Calculated properties

DFT (PBEsol) gives CsMg3CdAs3 (space group Pmm2) (remark: doubtful) an average high-frequency dielectric constant of 8.810 and a zero-frequency electronic refractive index (directional average) of 2.968.